trigonal NbSSe (P3m1, no. 156); PBE+D3(BJ); lattice parameter a 3.357 Å; cell parameter along the c axis 23.66 Å; density 5.866 g cm⁻³; average nearest-neighbor distance 2.516 Å
CuNiF4 (Cmmm), -3% uniaxial strain along [100]; GGA-PBE (remark: doubtful); net spin moment 0.17 μB per atom
orthorhombic Zn5S3SeTe (Imm2, no. 44), -1.5% (001) biaxial strain, out-of-plane dimension fixed; LAK (remark: doubtful); m_h* (harmonic average over directions) 0.489 mₑ
monoclinic AlCuCl4 (P2/m, no. 10); PBE+D3(BJ) (remark: doubtful); m_h* (harmonic average over directions) 4.746 mₑ
trigonal Sn2SSe3 (P-3m1, no. 164), ordering with P-3m1 symmetry, 25% of pairs unlike; PET-MAD-S 1.6+D3(BJ) (machine-learned potential); energy difference ΔE with respect to the P3m1 ordered configuration 0.529 meV atom⁻¹
orthorhombic Ga2Co5P (Pbam, no. 55); GGA-PBE; net spin moment 0.22 μB per atom
ZnCdGaIn3O8 (R3m); r²SCAN; average volume per atom 12.7 Å3/atom
tetragonal W2ZrN3 (I4/mmm, no. 139); GGA-PBEsol (remark: without LO-TO splitting); highest optical phonon frequency at Γ 626 cm-1
orthorhombic BiAuCl4 (Cmmm, no. 65); HSE06@PBE; calculated band gap 1.87 eV
rhombohedral PtZr3S8 (R-3m, no. 166); GGA-PBE; m_h* (harmonic average over directions) 0.674 mₑ
trigonal Cu3MoTi2 (P3m1, no. 156), under 15 GPa pressure; EAM (force field); average volume per atom 13.4 Å3/atom
YLuAl6O12 (P1); GGA-PBE; average volume per atom 11.2 Å3/atom